Computed values

B2CoMgO5 in P-1, triclinic by r2SCAN+U -> mass density 3.55 g/cc